Simulation summary

Q: What does PBEsol ΔSCF on r2SCAN+rVV10 geometries give for a C atom (in a molecule with no bond to the surface; bonded to 2 H, N and C; one of 4 alike) of intact adsorbed Zr(NEtMe)4 on (0001)-oriented β-Si₃N₄ with surface concentrations of 6.0 × 10¹⁴ NH₂/cm² and 6.0 × 10¹⁴ NH/cm² (coverage 0.67 per nm²) (remark: its lab check passed, but had no case like this)?
A: The EB(C 1s) (adsorbate-free surface E_vac = 0, calibrated to one experimental line) is 290.18 eV.

Task: estimate the HSE06 ΔSCF on r2SCAN+rVV10 geometries result for a C atom (in CHCuO2; bonded to H, 2 O and Cu) of the adsorbed product of the step O-Cu(hfac)* + HCOOH → O-Cu(O2CH)* + Hhfac (earlier: Cu(hfac)2 binds at O-H and loses hfac as Hhfac) on α-cristobalite SiO2(101) with 4.9 single silanols per nm² (coverage 0.61 per nm²) (remark: its lab check passed, but had no case like this; the product may have lower forms; less sure, as electrons probably drifted into a level that the hole pulls down).
Answer: EB(C 1s) (adsorbate-free surface E_vac = 0, calibrated to one experimental line) 294.80 eV

Q: What does HSE06 ΔSCF on r2SCAN+rVV10 geometries give for a C atom (bonded to H and 2 C; one of 4 alike) of intact adsorbed benzotriazole on bare monoclinic HfO2(-111) (coverage 0.76 per nm²) (remark: its lab check passed, but had no case like this; at best metastable, as a reacted form is lower; less sure, as electrons probably drifted into a level that the hole pulls down)?
A: The EB(C 1s) (adsorbate-free surface E_vac = 0, calibrated to one experimental line) is 290.96 eV.

Task: estimate the HSE06 ΔSCF on r2SCAN+rVV10 geometries result for a C atom (in CH2Al; bonded to 2 H and Al) of the adsorbed product of the step O-AlMe2* → O-Al(CH2)* + CH4 (earlier: AlMe3 monomer binds at O-H and loses Me as CH4) on hydroxylated α-Al₂O₃(0001) surface with 15.3 bridging OH groups per nm² (coverage 0.73 per nm²) (remark: its lab check passed, but had no case like this; the product may have lower forms).
Answer: EB(C 1s) (adsorbate-free surface E_vac = 0, calibrated to one experimental line) 284.63 eV